First-principles data

Task: estimate the HSE06+D3 result for a freestanding sheet of ScSCl (Pmmn, #59) (1 layer).
Answer: IP 7.38 eV